1. MnCuZn6 [P4/mmm], -2% equibiaxial strain in (001): DFT-HSE06 density of states within about 0.2 eV of the Fermi level 0.253 states/eV per atom, spin polarisation near the Fermi level -18.67 %, largest spin moment on one atom 4.193 μB, energy relative to the unstrained cell 1.681 meV/atom, mean in-plane stress, positive in tension -0.613 GPa
2. MoCu6Al [P4/mmm]: rev-vdW-DF2 (remark: doubtful: it includes the strain energy of another functional's geometry) formation energy 0.09 eV/atom
3. Ba2SrTi3O9 [P3m1]: DFT-PBEsol formation energy -3.23 eV/atom
4. HfRhAu2 [P4/mmm]: BEEF-vdW elastic Debye temperature 210.1 K
5. InGa2NAs2 [Imm2]: LAK (remark: doubtful: it includes the strain energy of another functional's geometry) formation energy -0.22 eV/atom
6. ZnS [P3m1], -1% equibiaxial strain in (10-10): Stillinger-Weber (force field) lowest optical phonon at the zone centre (negative if imaginary) 31.87 cm⁻¹
7. Sr3PdAl3Ge2 [P-62m]: DFT-PBEsol (remark: without LO-TO splitting) highest zone-center phonon 290 cm-1
8. CaMgVI6 [P312], +2% biaxial strain in the (0001) plane, other dimensions held: vdW-DF-cx largest spin moment on one atom 2.815 μB